DFT results

Pd3Si-terminated Fe2P-type Pd2Si(0001) / 7 atomic planes of Ta-terminated rock-salt TaN(111) / Pd3Si-terminated Fe2P-type Pd2Si(0001) junction, lowest layer named first, shared in-plane supercell holding 1:4:1 surface cells, peak strain 2.7%, angle between close-packed rows across the lower interface 9°, across the upper 9°, metal on both sides oriented alike / DFT-r2SCAN (remark: an idealized interface; a layer is distorted or partly rebuilt; a lower structure may exist) / net Bader charge per unit area on the bottom Pd2Si layer -6.1 e/nm² / net Bader charge of the TaN normalised by interface area 12.2 e/nm² / Q_Bader/A of the upper Pd2Si -6.1 e/nm²